Calculated properties

## Sm₃Ru intermetallic (Pnma)
r2SCAN meta-GGA results
occupation n_5d per Sm atom: 2.1
centroid of the occupied Sm 5d PDOS (EF = 0): -1.60 eV
occupation n_4d per Ru atom: 7.5
centroid of the occupied Ru 4d PDOS (EF = 0): -2.02 eV